First-principles data

At the PBEsol+SOC level, AlGa3N3P (R3m) shows a calculated band gap of 0.22 eV.
At the HSE12s level, MnFe2Ni (I4/mmm) (+1% biaxial strain in the (001) plane) shows a calculated band gap of 0.00 eV.
At the HSE06+D3(BJ) level, HfAl2N2 (C2/m) shows a calculated band gap of 0.00 eV.
At the HSE level, HgAu2SiS3Te (Cm) (+2.25% biaxial strain in the (001) plane) shows a calculated band gap of 0.99 eV.